Cs₂NaTaSe₄ [Fddd]
functional: PET-MAD corrected by r²SCAN+rVV10, by classical dynamics
remark: an upper limit
log₁₀ D*(Na) (value or upper bound, 600 K, 2% Na vacancies, MD with a DFT-corrected MLIP): -7.07 cm²/s
log₁₀ σ_Na (ionic, 600 K, 2% of Na sites vacant, value or upper limit): -3.08 log₁₀ of S/cm

Na₇O₂(PO₄) [P2₁], element: Na, temperature: 600, vacancies: 2
functional: PET-MAD corrected by r²SCAN, by classical dynamics
log₁₀ D*(Na) (value or upper bound, 600 K, 2% Na vacancies, MD with a DFT-corrected MLIP): -6.26 cm²/s
log₁₀ σ_Na (ionic, 600 K, 2% of Na sites vacant, value or upper limit): -0.75 log₁₀ of S/cm